Calculations on CuCoCrO4 (P4122) with r2SCAN+U yield a local magnetic moment on Cu of -0.60 μ_B, a local magnetic moment on Co of 0.04 μ_B and a local magnetic moment on Cr of 2.37 μ_B. Calculations on MgNb$_3$Co$_8$ (P3m1, no. 156) with r²SCAN yield a local magnetic moment on Mg of -0.06 μ_B. With r²SCAN, we obtain for KCeNiS$_3$ (Cmcm, no. 63) a local magnetic moment on Ce of -0.26 μ_B and a local magnetic moment on Ni of 0.96 μ_B. With r2SCAN+rVV10, we obtain for C$_{14}$H$_{16}$CoN$_6$O$_4$S$_2$ (P-1, no. 2) a local magnetic moment on Co of 2.58 μ_B. Calculations on GdBiI$_6$ (C2, no. 5) with r2SCAN+rVV10 yield a local magnetic moment on Gd of 7.01 μ_B. Calculations on LiCe$_2$O$_2$S$_2$ (C2/m, no. 12) with r²SCAN yield a local magnetic moment on Ce of 0.50 μ_B and a local magnetic moment on S of -0.04 μ_B. Calculations on Cs$_3$WF$_6$ (P4/mnc, no. 128) with r2SCAN+U yield a local magnetic moment on W of 1.52 μ_B. Calculations on MnFe7 (Im-3m) with r²SCAN yield a local magnetic moment on Mn of 3.40 μ_B.